Computed values

| Formula | System | Functional | Remark | Result |
|---|---|---|---|---|
| Al diffusion along the coincidence interface of Mo(110) with Ti-terminated TiN(111) | 14:13 coincidence cell, rotation angle 0.8°, TiN strained by 0.2% and -2.7% | r²SCAN | this method missed its lab check; an idealized interface | Q ∥ [-111] (incl. any defect formation) 4.18 eV; Q ∥ [1-12] (incl. any defect formation) 4.18 eV |
| Th diffusion along the Σ5 (001) twist grain boundary in fcc Ir | - | GGA-PBEsol | the same calculation in r2SCAN missed its lab check | Q ∥ [310] (incl. any defect formation) 4.65 eV; Q ∥ [-130] (incl. any defect formation) 4.65 eV; minimum activation energy over directions, referenced to bulk diffusion 1.27 eV; ΔQ + E_seg for the direction of lowest activation energy, with ΔQ = Q_gb − Q_bulk -2.18 eV |
| F diffusion along the coincidence interface of Cu(111) with N-terminated WC-type TaN(0001) | matched at 4:3 surface cells, rotated by 30°, TaN strained by -0.6% and -0.6% | GGA-PBEsol | the same calculation in r2SCAN missed its lab check; an idealized interface | Q ∥ [-101] (incl. any defect formation) 0.91 eV; Q ∥ [1-21] (incl. any defect formation) 0.91 eV |
| F diffusion along the (11-22)[1-100] symmetric tilt grain boundary in hcp Ru | - | GGA-PBEsol | the same calculation in r2SCAN missed its lab check | Q ∥ [1-100] (incl. any defect formation) 2.56 eV; Q ∥ [11-2-3] (incl. any defect formation) 1.79 eV; minimum activation energy over directions, referenced to bulk diffusion -0.13 eV; ΔQ + E_seg for the direction of lowest activation energy, with ΔQ = Q_gb − Q_bulk -1.12 eV |
| diffusion of Si along the Mo(110)–β-Si3N4(0001) coincidence boundary | 15:2 coincidence cell, rotation angle 19.5°, Si3N4 strained by 3.6% and 1.5% | RPBE | the same calculation in r2SCAN missed its lab check; an idealized interface | Q ∥ [-111] (incl. any defect formation) 3.44 eV; Q ∥ [1-12] (incl. any defect formation) 3.44 eV; minimum activation energy over directions, referenced to bulk diffusion -0.36 eV; ΔQ + E_seg for the direction of lowest activation energy, with ΔQ = Q_gb − Q_bulk -1.06 eV |
| F diffusion along the coincidence interface of Rh(111) with N-terminated wurtzite AlN(000-1) | 4:3 coincidence cell, rotation angle 30°, AlN strained by -0.1% and -0.1% | RPBE | the same calculation in r2SCAN missed its lab check; an idealized interface | Q ∥ [-101] (incl. any defect formation) 1.47 eV; Q ∥ [1-21] (incl. any defect formation) 1.47 eV; minimum activation energy over directions, referenced to bulk diffusion -0.85 eV; ΔQ + E_seg for the direction of lowest activation energy, with ΔQ = Q_gb − Q_bulk -2.88 eV |
| Ti diffusion along the coincidence interface of Cu(111) with two sheets of graphene | graphene strained by -1.5% and -1.5% to fit a 12:13 surface-cell match at 16.1° rotation | r2SCAN+rVV10 | the same calculation in r2SCAN missed its lab check; an idealized interface | Q ∥ [-101] (incl. any defect formation) 1.30 eV; Q ∥ [1-21] (incl. any defect formation) 1.30 eV; minimum activation energy over directions, referenced to bulk diffusion -0.67 eV; ΔQ + E_seg for the direction of lowest activation energy, with ΔQ = Q_gb − Q_bulk -0.77 eV |
| Mg diffusing along the Σ11 (113)[1-10] STGB of fcc Rh | - | r²SCAN | this method missed its lab check | Q ∥ [1-10] (incl. any defect formation) 2.42 eV; Q ∥ [33-2] (incl. any defect formation) 3.24 eV; minimum activation energy over directions, referenced to bulk diffusion -1.18 eV; ΔQ + E_seg for the direction of lowest activation energy, with ΔQ = Q_gb − Q_bulk -1.38 eV |
| lattice diffusion of Sn in Cu | - | GGA-PBEsol | the same calculation in r2SCAN missed its lab check | activation energy for diffusion (including any defect formation energy) 1.77 eV |
| migration of bismuth in the plane of the coincidence interface between Cu(111) and the Ti-terminated (111) face of TiN | 4:3 coincidence cell, rotation angle 30°, TiN strained by -2.4% and -2.4% | RPBE | the same calculation in r2SCAN missed its lab check; an idealized interface | Q ∥ [-101] (incl. any defect formation) 0.80 eV; Q ∥ [1-21] (incl. any defect formation) 0.80 eV; minimum activation energy over directions, referenced to bulk diffusion -0.47 eV; ΔQ + E_seg for the direction of lowest activation energy, with ΔQ = Q_gb − Q_bulk -0.94 eV |
| Ar diffusion along the coincidence interface of Rh(111) with Ti-terminated TiN(111) | matched at 16:13 surface cells, rotated by 13.9°, TiN strained by -0.4% and -0.4% | GGA-PBEsol | the same calculation in r2SCAN missed its lab check; an idealized interface | Q ∥ [-101] (incl. any defect formation) 2.89 eV; Q ∥ [1-21] (incl. any defect formation) 2.89 eV; minimum activation energy over directions, referenced to bulk diffusion -0.22 eV; ΔQ + E_seg for the direction of lowest activation energy, with ΔQ = Q_gb − Q_bulk -0.97 eV |
| tantalum diffusing along a symmetric Σ3 (111)[1-10] tilt grain boundary in BCC molybdenum | - | RPBE | the same calculation in r2SCAN missed its lab check | Q ∥ [1-10] (incl. any defect formation) 2.16 eV; Q ∥ [11-2] (incl. any defect formation) 2.16 eV; minimum activation energy over directions, referenced to bulk diffusion -1.86 eV; ΔQ + E_seg for the direction of lowest activation energy, with ΔQ = Q_gb − Q_bulk -1.84 eV |
| Zr diffusion along the coincidence interface of Ir(111) with Ti-terminated TiN(111) | matched at 16:13 surface cells, rotated by 13.9°, TiN strained by 0.8% and 0.8% | GGA-PBEsol | the same calculation in r2SCAN missed its lab check; an idealized interface; metastable, as the host can rebuild around the defect | Q ∥ [-101] (incl. any defect formation) 3.99 eV; Q ∥ [1-21] (incl. any defect formation) 3.99 eV; minimum activation energy over directions, referenced to bulk diffusion -0.47 eV; ΔQ + E_seg for the direction of lowest activation energy, with ΔQ = Q_gb − Q_bulk -0.50 eV |